K₉Ba₉Sb₈Te [R3m, rhombohedral], dopants close together
functional: HSE
remark: doubtful: the k-mesh, or the interpolation on it, may be too coarse
theoretical largest spacing between adjacent energy levels near the Fermi level: 1.007 eV